{"formula": "SnMg2GeO6", "sg": "R3, No. 146", "xc": "r²SCAN", "cell volume per atom [Å3/atom]": 10.5}